Relaxed structures from a DFT study of an ordered monolayer of the amine C18H39N (R-NH2 → RNH2*, R = octadecyl) on bare Ta(110)

They can include metastable forms, forms that only their symmetry keeps from distorting, and reference structures, such as a clean host or a free molecule. Many lattices were held, and may come from another functional. Learned potentials proposed many of the starting structures, and made any amorphous part.

A slab (36 C, 78 H, 2 N and 20 Ta atoms), relaxed in rev-vdW-DF2 with the first 10 atoms held:
136
Lattice="6.6556 5.3786 0 -3.8032 2.6893 0 0 0 54" pbc="T T F"
Ta -1.902 1.345 1
Ta 0.951 1.345 1
Ta 0 4.034 1
Ta 2.852 4.034 1
Ta 1.902 6.723 1
Ta 0 0 3.329
Ta -0.951 2.689 3.329
Ta 1.902 2.689 3.329
Ta 0.951 5.379 3.329
Ta 3.803 5.379 3.329
Ta -1.901 1.347 5.633
Ta 0.942 1.333 5.647
Ta 0.012 4.046 5.644
Ta 2.856 4.036 5.632
Ta 1.895 6.723 5.681
Ta 1.937 2.657 7.837
Ta 3.828 5.365 7.841
Ta -0.936 2.699 7.852
Ta 0.942 5.394 8.122
Ta 6.635 5.391 8.12
H 1.513 3.963 10.282
N -3.579 2.829 10.445
N 1.219 4.948 10.429
H 0.95 0.875 10.481
H 3.551 7.31 10.619
H 2.068 5.446 10.728
H -0.743 4.568 11.011
H 4.868 5.313 10.999
C 5.793 5.761 11.418
H -1.029 1.476 11.454
C 0.173 4.991 11.47
H 3.757 3.358 11.702
H 0.761 3.155 12.427
C 0.559 4.206 12.723
H 2.511 6.8 12.695
C 6.089 5.191 12.802
H 1.513 4.596 13.132
H -3.449 2.963 13.208
H -1.465 3.848 13.385
H 4.008 4.968 13.364
C -0.515 4.232 13.808
C 4.947 5.358 13.806
H 4.77 6.433 14.003
H 3.084 2.589 14.106
H 0.066 2.367 14.744
H 1.622 6.248 14.898
C -0.141 3.413 15.045
C 5.227 4.626 15.118
H 0.811 3.799 15.462
H 6.165 5.017 15.56
H -2.159 3.03 15.719
H 3.163 4.35 15.716
C -1.212 3.429 16.134
C 4.11 4.721 16.156
H -1.427 4.476 16.423
H 3.928 5.781 16.418
H -0.619 1.578 17.092
H 0.808 5.555 17.147
C -0.829 2.627 17.379
C 4.429 3.924 17.421
H 0.122 3.022 17.789
H 1.581 6.98 17.847
H -2.85 2.261 18.064
H 2.389 3.613 18.079
C -1.897 2.652 18.473
C 3.346 3.986 18.496
H -2.102 3.701 18.762
H 3.161 5.041 18.779
H 5.344 6.176 19.427
H 0.09 4.814 19.455
C -1.513 1.848 19.715
C 3.706 3.178 19.743
H -0.557 2.236 20.12
H 0.863 6.241 20.152
H 1.682 2.845 20.435
H 3.124 6.871 20.414
C -2.573 1.879 20.816
C 2.643 3.221 20.839
H -2.771 2.929 21.108
H 2.455 4.273 21.132
H -0.59 4.047 21.781
H 4.667 5.399 21.762
C -0.778 5.098 22.076
C 4.471 6.449 22.054
H -1.224 1.454 22.454
H 0.185 5.474 22.475
H 1.009 2.065 22.785
H 2.456 6.098 22.764
C 1.972 2.445 23.183
C 3.418 6.482 23.161
H 1.782 3.496 23.477
H 3.223 7.532 23.455
H -1.247 3.273 24.123
H 4.008 4.623 24.102
C -1.439 4.324 24.417
C 3.812 5.673 24.396
H -0.476 4.705 24.813
H 4.773 6.057 24.793
H 0.353 1.282 25.133
H 1.801 5.316 25.114
C 1.315 1.667 25.527
C 2.763 5.702 25.507
H 1.12 2.718 25.819
H 2.567 6.751 25.803
H 3.36 3.843 26.445
H -1.895 2.5 26.472
C 3.165 4.893 26.74
C -2.09 3.551 26.763
H 4.129 5.278 27.13
H -1.127 3.938 27.155
H -0.293 0.501 27.488
H 1.163 4.523 27.476
C 0.667 0.897 27.876
C 2.124 4.922 27.858
H 1.921 5.972 28.146
H 0.466 1.948 28.159
H 2.756 3.08 28.806
H 4.138 7.123 28.835
C -2.728 2.795 29.119
C 2.546 4.128 29.094
H -1.772 3.197 29.509
H 3.505 4.531 29.475
H 0.56 3.726 29.843
H 5.735 5.091 29.842
C 0.027 0.131 30.231
C 1.512 4.148 30.219
H -0.194 1.18 30.5
H 1.289 5.196 30.493
H 2.164 2.319 31.216
H 3.533 6.375 31.236
C 1.963 3.376 31.458
C 3.31 7.427 31.478
H -2.435 2.486 31.92
H 2.894 3.801 31.871
H 1.203 3.401 32.254
H 2.526 7.436 32.251

A slab (36 C, 78 H, 2 N and 20 Ta atoms), relaxed in rev-vdW-DF2 with the first 10 atoms held:
136
Lattice="-6.6556 2.6893 0 -0.9508 -5.3786 0 0 0 54" pbc="T T F"
Ta -2.852 -4.034 1
Ta -6.656 -1.345 1
Ta -3.803 -1.345 1
Ta -0.951 -1.345 1
Ta -4.754 1.345 1
Ta -4.754 -2.689 3.329
Ta -1.902 -2.689 3.329
Ta -5.705 0 3.329
Ta -2.852 0 3.329
Ta 0 0 3.329
Ta -2.838 -4.027 5.64
Ta -3.802 -1.348 5.642
Ta -4.757 1.332 5.65
Ta -0.944 -1.359 5.67
Ta -6.657 -1.337 5.673
Ta -4.765 -2.702 7.84
Ta -2.795 0.002 7.821
Ta -6.636 2.673 7.885
Ta -1.914 -2.725 8.106
Ta -5.691 0.021 8.081
H -4.303 -0.355 10.235
N -1.821 -2.626 10.429
H -0.837 -2.92 10.484
N -5.291 -0.12 10.469
H -1.847 -1.61 10.596
H -5.675 -0.978 10.889
H -4.78 1.838 10.896
H -2.752 -4.402 10.975
C -2.632 -3.387 11.399
H -3.639 -2.932 11.41
C -5.34 1.027 11.398
H -6.382 1.389 11.467
H -0.982 -3.818 12.721
H -3.738 0.391 12.702
C -2.025 -3.45 12.802
C -4.787 0.735 12.789
H -1.51 -1.347 13.043
H -5.294 -2.57 13.206
H -5.35 -0.101 13.251
H -2.567 -4.224 13.38
C -2.045 -2.143 13.599
H -3.091 -1.796 13.701
C -4.863 1.961 13.697
H -5.92 2.273 13.801
H -7.017 0.088 14.883
H -4.155 -3.945 14.984
C -1.423 -2.304 14.99
C -5.213 -3.638 15.084
H -1.014 -0.209 15.37
H -1.92 -3.148 15.509
H -4.804 -1.552 15.474
H -4.778 0.892 15.577
C -1.514 -1.059 15.874
C -5.299 -2.405 15.98
H -2.575 -0.765 15.986
H -6.359 -2.11 16.102
H -6.485 1.146 17.148
H -3.603 -2.896 17.23
C -0.894 -1.261 17.26
C -4.666 -2.612 17.354
H -1.472 -4.547 17.671
H -1.384 -2.123 17.754
H -4.282 -0.522 17.753
H -5.151 -3.473 17.856
C -1.002 -0.035 18.168
C -4.763 -1.384 18.256
H -2.067 0.24 18.29
H -5.827 -1.105 18.384
H -5.961 2.172 19.426
H -3.058 -1.862 19.502
C -0.37 -0.239 19.546
C -4.124 -1.589 19.629
H -0.948 -3.524 19.952
H -0.853 -1.103 20.045
H -3.754 0.503 20.034
H -4.6 -2.456 20.129
C -1.426 -4.39 20.453
C -4.231 -0.364 20.534
H -2.492 -4.116 20.576
H -5.297 -0.091 20.659
H -6.382 -2.178 21.706
C -7.447 -1.902 21.83
H -2.529 -0.842 21.783
C -3.594 -0.566 21.907
H -7.071 0.19 22.238
H -4.169 -3.854 22.31
H -0.321 -0.077 22.33
H -4.072 -1.431 22.409
C -0.896 -3.364 22.736
C -3.7 0.661 22.81
H -1.961 -3.088 22.859
H -4.765 0.938 22.932
H -5.854 -1.158 23.991
C -6.918 -0.879 24.113
H -2.003 0.18 24.065
C -3.068 0.459 24.186
H -6.537 1.212 24.526
H -3.638 -2.829 24.588
H -7.4 -1.743 24.612
H -3.55 -0.404 24.686
C -7.02 0.346 25.022
C -4.122 -3.691 25.088
H -1.428 -2.064 25.146
H -5.187 -3.412 25.207
H -2.428 -4.172 26.346
H -5.323 -0.142 26.274
C -6.387 0.137 26.398
C -3.493 -3.894 26.465
H -6.002 2.224 26.82
H -3.113 -1.805 26.876
H -6.869 -0.73 26.893
H -3.025 0.62 26.962
C -6.488 1.358 27.312
C -3.6 -2.668 27.371
H -0.896 -1.05 27.436
H -4.665 -2.39 27.487
H -1.913 -3.162 28.63
H -4.794 0.851 28.56
C -2.976 -2.878 28.75
C -5.855 1.14 28.687
H -6.394 -2.162 29.113
H -3.462 -3.742 29.244
H -2.573 -0.799 29.169
H -6.344 0.277 29.181
C -5.941 2.359 29.605
C -3.073 -1.655 29.661
H -0.343 -0.036 29.727
H -4.134 -1.364 29.773
H -5.204 -3.556 30.881
H -1.396 -2.182 30.953
C -2.456 -1.89 31.039
C -5.311 2.117 30.976
H -5.832 1.308 31.514
H -2.978 -2.699 31.575
H -6.304 -2.36 31.609
H -2.505 -0.987 31.668

A slab (36 C, 78 H, 2 N and 20 Ta atoms), relaxed in rev-vdW-DF2 with the first 10 atoms held:
136
Lattice="6.6556 5.3786 0 -3.8032 2.6893 0 0 0 54" pbc="T T F"
Ta -1.902 1.345 1
Ta 0.951 1.345 1
Ta 0 4.034 1
Ta 2.852 4.034 1
Ta 1.902 6.723 1
Ta 0 0 3.329
Ta -0.951 2.689 3.329
Ta 1.902 2.689 3.329
Ta 0.951 5.379 3.329
Ta 3.803 5.379 3.329
Ta 0.955 1.344 5.635
Ta -0.007 4.018 5.649
Ta 2.858 4.048 5.645
Ta 1.903 6.726 5.633
Ta 4.758 6.716 5.68
Ta -0.016 0.019 7.843
Ta 0.904 5.4 7.839
Ta 1.905 2.702 7.853
Ta -0.939 2.669 8.128
Ta 3.818 5.376 8.119
H 2.288 5.509 10.28
N 3.316 5.513 10.419
N -0.885 2.927 10.462
H -0.421 3.849 10.499
H -1.888 3.09 10.631
H 3.551 6.472 10.708
H -0.438 0.956 11.025
H 3.559 3.529 10.993
C -0.313 1.976 11.441
H 0.775 2.171 11.485
C 3.675 4.528 11.457
H 4.747 4.646 11.695
H 1.745 4.512 12.408
H -2.051 1.944 12.711
C 2.805 4.643 12.706
C -0.956 2.076 12.823
H 2.881 5.666 13.128
H -0.815 3.098 13.228
H 3.101 2.602 13.338
H 6.163 5.415 13.387
C -0.437 1.05 13.832
C 3.165 3.617 13.777
H 0.635 1.234 14.039
H 4.223 3.749 14.079
H 1.213 3.55 14.712
H 4.352 6.288 14.909
C 2.27 3.692 15.013
C -1.231 1.067 15.139
H 2.326 4.711 15.444
H -1.169 2.077 15.59
H -1.224 4.339 15.65
H 2.029 7.088 15.717
C 2.638 2.668 16.084
C 5.869 5.409 16.171
H -3.531 2.892 16.443
H -0.107 5.497 16.379
H 0.694 2.585 17.036
H 3.944 5.267 17.147
C 1.752 2.736 17.327
C 5.002 5.429 17.431
H 1.803 3.756 17.758
H 5.038 6.442 17.88
H -1.704 3.386 17.96
H 1.567 6.074 18.042
C -1.665 4.405 18.396
C 5.404 4.4 18.487
H -0.609 4.563 18.691
H 2.655 7.253 18.784
H 0.195 1.604 19.342
H 3.458 4.277 19.427
C 1.25 1.765 19.637
C 4.511 4.439 19.728
H 1.288 2.782 20.074
H 4.544 5.455 20.168
H -2.19 2.415 20.263
H 1.06 5.087 20.36
C -2.161 3.432 20.703
C 1.092 6.106 20.797
H -1.109 3.597 21.004
H 2.144 6.268 21.102
H -0.306 0.619 21.638
H 2.943 3.304 21.727
C 0.747 0.783 21.94
C 3.996 3.465 22.032
H 0.776 1.801 22.379
H 4.029 4.484 22.467
H 3.956 6.813 22.571
H 0.539 4.116 22.673
C -2.669 2.452 23.008
C 0.572 5.136 23.106
H -1.617 2.616 23.312
H 1.625 5.298 23.411
H 5.838 5.026 23.937
H 2.423 2.34 24.036
C 3.087 7.878 24.242
C -0.328 5.19 24.34
H 0.267 0.83 24.677
H 3.509 3.52 24.773
H 3.432 5.841 24.886
H 0.014 3.152 24.985
C 3.468 6.861 25.317
C 0.053 4.173 25.416
H -2.134 1.643 25.619
H 1.107 4.332 25.716
H 1.516 6.765 26.249
H -1.897 4.076 26.354
C 2.57 6.923 26.551
C -0.842 4.233 26.653
H 6.413 5.255 26.979
H 3.002 2.564 27.083
H 2.893 4.886 27.211
H -0.512 2.195 27.304
C 2.947 5.91 27.632
C -0.462 3.217 27.73
H 4.005 6.06 27.922
H 0.595 3.369 28.021
H 1.003 5.849 28.585
H -2.406 3.148 28.682
C 2.062 5.994 28.875
C -1.347 3.292 28.973
H 2.12 7.019 29.294
H -1.29 4.313 29.401
H 2.359 3.963 29.546
H -1.054 1.255 29.628
C 2.434 4.986 29.962
C -0.976 2.274 30.052
H 3.495 5.123 30.239
H 0.087 2.406 30.328
H 0.494 4.948 30.964
H -2.915 2.253 31.054
C 1.558 5.099 31.21
C -1.849 2.382 31.302
H 1.653 6.097 31.671
H -1.737 3.371 31.776
H 1.837 4.352 31.971
H -1.583 1.621 32.052

A slab (18 C, 39 H, 1 N and 12 Ta atoms), relaxed in rev-vdW-DF2 with the first 6 atoms held:
70
Lattice="4.754 2.6893 0 -3.8032 2.6893 0 0 0 54" pbc="T T F"
Ta -1.902 1.345 1
Ta 0.951 1.345 1
Ta 0 4.034 1
Ta 0 0 3.329
Ta -0.951 2.689 3.329
Ta 1.902 2.689 3.329
Ta 0.959 1.354 5.647
Ta 0.002 4.035 5.655
Ta 2.841 4.02 5.677
Ta 0.017 0.036 7.854
Ta -0.941 2.696 7.863
Ta 1.87 2.642 8.128
N 2.061 2.961 10.437
H 2.828 3.652 10.352
H 1.225 3.497 10.706
H -0.723 3.91 10.983
H 0.718 0.611 11.183
C 2.391 1.942 11.462
C 1.181 1.195 12.003
H 0.423 1.927 12.339
H 2.92 2.425 12.304
H -1.424 2.3 12.862
H 1.05 4.113 13.098
C -2.218 2.999 13.185
C 1.4 4.883 13.811
H 4.337 2.859 13.989
H -1.758 3.636 13.966
H 0.443 2.519 15.021
H 2.696 3.601 14.987
C 1.786 4.216 15.132
C 0.678 3.344 15.722
H -0.251 3.943 15.804
H -2.685 2.309 15.863
H -0.306 1.056 17.002
H 1.954 2.173 17.025
C 1.021 2.767 17.095
C -0.09 1.9 17.687
H -1.025 2.492 17.737
H 1.25 3.597 17.792
H 1.172 0.766 19.034
H 3.669 2.33 19.004
C 0.236 1.357 19.078
C 3.876 3.187 19.676
H 2.937 3.775 19.708
H 0.452 2.204 19.759
H -0.914 3.629 21.02
C 4.194 2.669 21.079
H 1.333 4.775 21.051
H -0.358 0.84 21.748
C 3.083 1.808 21.681
H 2.139 2.388 21.697
H -1.703 2.267 23.055
H 0.539 3.426 23.079
C -0.406 4.004 23.093
H 1.341 1.032 23.71
H 3.59 2.186 23.75
C -1.515 3.146 23.704
H -0.254 2.098 25.118
C -1.201 2.674 25.123
H 2.265 3.62 25.11
C -2.308 1.822 25.745
H -3.258 2.392 25.737
H -1.011 3.555 25.766
H -1.051 0.806 27.18
H 1.455 2.302 27.174
C 2.752 4.06 27.174
H -1.829 2.261 27.807
C 1.64 3.204 27.782
H 0.691 3.763 27.833
H 1.891 2.876 28.802

A slab (18 C, 39 H, 1 N and 12 Ta atoms), relaxed in rev-vdW-DF2 with the first 6 atoms held:
70
Lattice="4.754 2.6893 0 -3.8032 2.6893 0 0 0 54" pbc="T T F"
Ta -1.902 1.345 1
Ta 0.951 1.345 1
Ta 0 4.034 1
Ta 0 0 3.329
Ta -0.951 2.689 3.329
Ta 1.902 2.689 3.329
Ta -0.007 4.024 5.647
Ta 0.949 1.343 5.656
Ta -1.89 1.358 5.676
Ta 1.894 2.682 7.862
Ta 0.936 5.341 7.854
Ta -0.92 2.735 8.127
H -1.874 1.719 10.351
N -1.103 2.406 10.435
H -0.266 1.865 10.689
H 1.673 1.44 11.019
H 0.207 4.799 11.172
C -1.419 3.414 11.473
C -0.206 4.176 11.99
H -1.92 2.919 12.325
H 0.586 3.456 12.269
H 2.378 2.994 12.953
H -0.091 1.239 13.088
C 3.215 2.321 13.216
C -0.408 0.466 13.813
H 2.82 1.643 13.998
H -3.327 2.51 13.976
H -1.696 1.744 14.998
H 0.573 2.814 14.997
C -0.784 1.132 15.136
C 0.327 2.007 15.715
H 1.251 1.404 15.814
H 3.695 3.04 15.871
H 1.337 4.302 16.943
H -0.942 3.222 16.981
C -0.019 2.617 17.072
H 2.024 2.88 17.73
C 1.099 3.484 17.651
H -0.263 1.807 17.787
H -2.633 3.074 18.899
H -0.159 4.68 18.944
C 0.766 4.076 19.02
C -2.867 2.249 19.6
H -1.94 1.645 19.67
H 0.53 3.256 19.726
H -0.324 0.736 20.91
H 1.941 1.842 20.868
C -3.196 2.827 20.976
C 1.723 1.005 21.56
H -1.146 3.1 21.614
H 1.331 4.689 21.676
C 1.397 1.558 22.946
H 0.46 2.147 22.897
H 2.714 3.277 22.862
C 2.508 2.426 23.539
H 1.183 0.717 23.634
H -0.356 4.53 23.578
H -1.274 1.994 24.893
C 2.18 2.95 24.936
H 1.24 3.535 24.898
C -1.468 1.12 25.547
H -0.521 0.545 25.562
H 1.97 2.093 25.605
H -2.735 2.175 26.946
H -0.478 3.356 26.935
C -1.785 1.606 26.962
H 0.268 1.907 27.641
C -0.677 2.47 27.563
H 2.785 3.42 27.613
H -0.939 2.825 28.571

A slab (18 C, 39 H, 1 N and 12 Ta atoms), relaxed in rev-vdW-DF2 with the first 6 atoms held:
70
Lattice="4.754 2.6893 0 -3.8032 2.6893 0 0 0 54" pbc="T T F"
Ta -1.902 1.345 1
Ta 0.951 1.345 1
Ta 0 4.034 1
Ta 0 0 3.329
Ta -0.951 2.689 3.329
Ta 1.902 2.689 3.329
Ta 0.952 1.347 5.657
Ta -1.897 1.353 5.66
Ta -0.013 4.022 5.666
Ta 1.901 2.707 7.869
Ta 4.738 2.684 7.853
Ta -0.958 2.677 8.125
N -1.056 2.718 10.468
H -1.985 3.154 10.584
H -1.153 1.727 10.73
H 0.106 4.408 10.796
H 0.923 2.886 11.133
C -0.036 3.421 11.275
C -0.365 3.601 12.755
H 2.457 1.419 12.853
H 4.659 2.689 12.858
H -0.47 2.622 13.262
H 1.688 3.91 13.381
C 0.716 4.443 13.439
H 0.708 1.194 14.903
H 3.25 2.648 14.944
C 0.416 4.803 14.893
H -2.284 2.432 15.5
C -3.248 2.979 15.526
H 0.281 3.878 15.489
C 0.249 0.715 16.961
H -0.71 1.269 16.983
H 1.512 2.473 16.951
C 1.346 1.578 17.584
H -1.499 3.71 17.57
H 1.039 5.193 17.587
C 1.037 2.021 19.014
H 0.081 2.581 19.025
H 2.31 3.773 18.998
H 0.868 1.128 19.647
H 3.091 2.32 19.629
C 2.136 2.883 19.635
H -1.664 2.401 21.046
C 1.822 3.335 21.061
H 0.865 3.895 21.067
H -0.88 0.95 21.675
C -1.836 1.51 21.682
H 1.65 2.445 21.699
C -2.15 1.959 23.109
H -3.103 2.523 23.116
H -0.877 3.712 23.102
H -0.094 2.254 23.719
C -1.049 2.817 23.733
H 2.429 3.757 23.743
H 1.494 1.128 25.182
H 3.708 2.328 25.152
C -1.354 3.257 25.165
H 0.709 3.561 25.745
H -1.52 2.362 25.796
C -0.25 4.117 25.78
H -0.246 0.947 27.15
C 3.275 1.861 27.22
H 2.308 2.4 27.263
C 4.376 2.75 27.801
H 1.535 4.895 27.762
H -0.652 3.654 27.859
C -0.658 0.513 29.232
H 3.162 3.786 29.29
H 0.156 1.143 29.625
H 3.987 2.337 29.907

A slab (36 C, 78 H, 2 N and 28 Ta atoms), relaxed in rev-vdW-DF2 with the first 14 atoms held:
144
Lattice="-9.5081 2.6893 0 -0.9508 -5.3786 0 0 0 54" pbc="T T F"
Ta -2.852 -4.034 1
Ta -9.508 -1.345 1
Ta -6.656 -1.345 1
Ta -3.803 -1.345 1
Ta -0.951 -1.345 1
Ta -7.606 1.345 1
Ta -4.754 1.345 1
Ta -7.606 -2.689 3.329
Ta -4.754 -2.689 3.329
Ta -1.902 -2.689 3.329
Ta -8.557 0 3.329
Ta -5.705 0 3.329
Ta -2.852 0 3.329
Ta 0 0 3.329
Ta -2.86 -4.04 5.647
Ta -6.653 -1.341 5.647
Ta -0.943 -1.343 5.647
Ta -5.705 -4.021 5.669
Ta -3.809 -1.355 5.664
Ta -9.499 -1.339 5.677
Ta -7.601 1.333 5.652
Ta -7.609 -2.699 7.842
Ta -0.952 -5.375 7.88
Ta -1.891 -2.697 7.85
Ta -5.683 -0.008 7.868
Ta -2.855 -0.035 7.864
Ta -4.737 -2.682 8.132
Ta -8.547 0.037 8.111
H -4.047 -3.837 10.388
N -4.596 -2.961 10.449
H -8.078 -1.096 10.443
N -8.636 -0.227 10.414
H -9.609 -0.516 10.589
H -5.542 -3.24 10.746
H -9.37 2.409 10.827
H -3.078 -1.608 10.958
H -5.192 -0.327 11.01
H -7.23 1.18 11.054
C -3.971 -2.048 11.441
C -8.162 0.728 11.443
C -9.178 1.817 11.747
C -4.923 -0.949 11.889
H -0.641 -1.327 12.022
H -3.636 -2.627 12.324
H -5.866 -1.405 12.255
H -1.303 -3.588 12.429
H -7.918 0.182 12.375
H -8.666 -2.208 12.584
H -3.382 0.384 12.622
H -6.517 -3.724 12.73
C -9.632 -2.665 12.88
C -4.308 -0.093 13.001
C -1.095 -4.25 13.294
C -5.251 0.979 13.549
H -2.071 -4.699 13.566
H -3.989 -0.749 13.834
H -8.451 2.09 13.767
H -6.18 0.495 13.907
H -1.674 -1.61 14.073
H -9.085 -0.313 14.2
H -4.671 -3.086 14.34
H -6.86 -1.831 14.379
C -10.072 -0.737 14.469
C -5.606 -3.569 14.686
C -1.487 -2.296 14.921
H -2.475 -2.714 15.198
C -6.563 -2.498 15.212
H -9.88 -1.415 15.324
H -4.361 1.14 15.517
H -7.499 -2.983 15.556
H -1.997 0.333 15.716
H -9.436 1.591 15.828
H -5.045 -1.176 16.005
H -7.23 0.083 16.025
C -0.922 -1.504 16.102
C -5.982 -1.658 16.349
C -1.824 -0.359 16.562
H -2.82 -0.763 16.831
C -6.944 -0.585 16.862
H -0.74 -2.192 16.95
H -5.692 -2.32 17.187
H -7.884 -1.066 17.196
H -3.266 -3.11 17.358
H -1.209 -4.561 17.485
C -2.209 -4.958 17.749
H -5.425 0.728 17.669
H -7.594 2.007 17.683
C -6.368 0.251 18.005
C -3.106 -3.806 18.204
H -4.108 -4.203 18.462
C -7.323 1.33 18.516
H -1.09 -0.271 18.597
H -6.087 -0.416 18.843
H -8.271 0.857 18.84
H -3.607 -1.185 19.013
H -1.545 -2.634 19.143
H -6.742 -2.765 19.346
H -8.893 -1.452 19.347
C -2.547 -3.033 19.399
C -7.696 -3.228 19.67
C -3.445 -1.883 19.857
H -4.447 -2.282 20.114
H -2.384 -3.73 20.244
C -8.637 -2.136 20.18
H -9.594 -2.595 20.497
H -6.482 1.474 20.506
H -3.94 0.74 20.68
H -1.884 -0.717 20.799
H -7.091 -0.878 21.02
H -9.219 0.467 21.02
C -2.886 -1.115 21.054
C -8.052 -1.329 21.339
C -3.782 0.034 21.518
H -4.785 -0.364 21.771
H -2.723 -1.816 21.895
C -8.979 -0.226 21.85
H -7.801 -2.013 22.172
H -9.946 -0.671 22.158
H -5.231 -2.732 22.354
H -3.169 -4.189 22.468
C -3.221 0.793 22.722
H -7.416 0.997 22.706
H -9.526 2.38 22.709
C -8.387 0.563 23.017
C -5.064 -3.436 23.192
H -6.063 -3.833 23.459
C -9.292 1.68 23.535
H -3.062 0.088 23.56
H -8.155 -0.131 23.848
H -0.756 -1.436 23.852
H -5.584 -0.817 24.027
H -3.494 -2.278 24.12
H -1.272 -3.777 24.43
C -4.492 -2.673 24.387
H -8.662 -2.492 24.374
C -9.629 -2.921 24.699
C -5.392 -1.527 24.849
C -1.026 -4.498 25.226
H -4.325 -3.377 25.223
H -6.369 -1.906 25.193
H -8.437 1.753 25.517
H -1.977 -4.907 25.604
H -4.941 -0.963 25.681
H -10.058 -1.251 26.049

A slab (36 C, 78 H, 2 N and 28 Ta atoms), relaxed in rev-vdW-DF2 with the first 14 atoms held:
144
Lattice="8.5572 8.0679 0 -3.8032 2.6893 0 0 0 54" pbc="T T F"
Ta -1.902 1.345 1
Ta 0.951 1.345 1
Ta 0 4.034 1
Ta 2.852 4.034 1
Ta 1.902 6.723 1
Ta 4.754 6.723 1
Ta 3.803 9.412 1
Ta 0 0 3.329
Ta -0.951 2.689 3.329
Ta 1.902 2.689 3.329
Ta 0.951 5.379 3.329
Ta 3.803 5.379 3.329
Ta 2.852 8.068 3.329
Ta 5.705 8.068 3.329
Ta -0.001 4.03 5.622
Ta 0.939 1.338 5.668
Ta 2.87 4.043 5.683
Ta 1.913 6.726 5.654
Ta 4.754 6.72 5.653
Ta 3.804 9.413 5.659
Ta 6.65 9.413 5.653
Ta 0.977 5.356 7.846
Ta -0.967 2.704 7.865
Ta 1.895 2.68 7.862
Ta 2.88 8.053 7.878
Ta 5.681 8.064 7.867
Ta -0.01 0.021 8.108
Ta 3.839 5.385 8.127
H 3.575 3.959 10.351
N 3.837 4.957 10.432
N 8.424 8.049 10.431
H 4.522 9.715 10.517
H 2.118 7.761 10.713
H 7.506 8.447 10.672
H -1.917 3.158 10.759
H 3.006 5.429 10.816
H 0.566 2.592 10.908
C -2.869 3.194 11.323
C 5.006 5.131 11.336
H 4.938 7.271 11.304
C 0.672 1.927 11.79
H -1.057 5.127 12.09
C 4.96 6.462 12.066
H 1.238 6.989 12.07
H -2.768 2.538 12.208
H -0.285 1.967 12.347
H 3.287 9.286 12.428
H 1.462 4.543 12.577
H 4.017 6.538 12.643
C 1.813 2.404 12.686
C 6.149 6.654 13.008
H 5.983 8.801 13.024
C 1.576 3.758 13.353
H -1.811 4.339 13.48
H 2.387 8.507 13.733
H 3.664 4.145 13.761
C 6.087 7.981 13.761
H 0.615 3.737 13.903
H 8.22 8.238 14.04
C 2.705 4.125 14.314
H 2.399 6.27 14.307
H 5.164 8.014 14.372
H -1.487 2.347 14.617
C 7.297 8.264 14.65
C 2.519 5.452 15.046
H 2.814 3.314 15.062
C -1.36 1.542 15.369
H 4.626 5.79 15.388
H 7.407 7.454 15.397
H 0.765 1.866 15.633
H 1.576 5.43 15.625
C 3.688 5.773 15.975
H 3.402 7.918 16.002
H 6.277 9.628 15.985
H -0.411 4.012 16.241
C -0.154 1.863 16.25
H 3.81 4.948 16.706
C 3.544 7.094 16.728
H -0.015 1.051 16.992
C -0.283 3.198 16.983
H 5.666 7.412 17.002
H 1.837 3.529 17.281
H 2.623 7.074 17.342
H -1.211 3.196 17.588
C 4.746 7.404 17.618
H 4.494 9.553 17.638
C 0.909 3.516 17.885
H 0.643 5.665 17.904
H 4.883 6.581 18.348
C 4.628 8.729 18.368
H 1.041 2.695 18.618
C 0.772 4.841 18.635
H 6.755 9.033 18.636
H 2.892 5.157 18.937
H 3.709 8.724 18.985
H -0.157 4.829 19.238
H -2.962 3.113 19.279
C 5.836 9.03 19.254
C 1.964 5.15 19.541
H 1.713 7.301 19.562
C -2.832 2.287 20.006
H 5.968 8.205 19.982
H -0.704 2.582 20.283
H 2.089 4.327 20.272
C 1.838 6.476 20.292
H 3.962 6.768 20.587
H 4.805 10.352 20.623
H 1.961 2.043 20.934
C -1.626 2.579 20.897
H 0.911 6.47 20.899
C 3.036 6.773 21.193
H 2.825 8.928 21.213
H -1.5 1.75 21.622
C -1.737 3.9 21.658
H 3.154 5.949 21.925
C 2.927 8.1 21.943
H 0.389 4.153 21.976
H 1.134 1.214 22.255
H 5.053 8.358 22.258
H 1.996 8.112 22.541
H 3.067 3.638 22.603
C -0.544 4.172 22.573
H 7.722 7.841 22.884
C 4.122 8.375 22.857
H -0.449 3.343 23.303
C -0.636 5.497 23.33
H 1.49 5.748 23.622
H 4.219 7.549 23.587
C 4.029 9.701 23.611
H -2.4 1.88 23.89
H 2.242 2.824 23.936
C 0.569 5.76 24.233
H 6.909 7.024 24.223
H 4.171 5.242 24.299
H 0.307 1.392 24.54
C 5.239 9.974 24.506
C 4.274 4.392 24.995
H 0.673 4.925 24.951
C 0.4 0.55 25.247
H 5.342 9.15 25.236
H 1.365 7.262 25.613
H 3.395 4.404 25.66
H -0.479 0.582 25.912
H -2.508 3.419 25.864
